HSE06 ΔSCF on r2SCAN+rVV10 geometries predicts that a surface Cu atom (bonded to O, and to Cl of the adsorbate; 0.7 Å below the adsorbate-free surface's top heavy atom) beside reacted SiHCl3 (split into Cl2HSi (on Cu and O) and Cl (on Cu)) on bare Cu2O(111) (coverage 0.81 per nm²) (remark: its lab check passed, but had no case like this; another termination may be more stable; the surface is metastable, as it has a lower form; includes a rearrangement of the slab; other products may be lower; less sure for a transition metal in a compound) has a Cu 2p3/2 binding energy shift relative to the substrate peak of 0.34 eV.